## Cd6Zn4S6Te3Se [P1]
DFT-PBEsol results
energy of mixing from Cd3Zn2S3Se2 and Cd3Zn2S3Te2 in the Cm structure: 0.510 meV/atom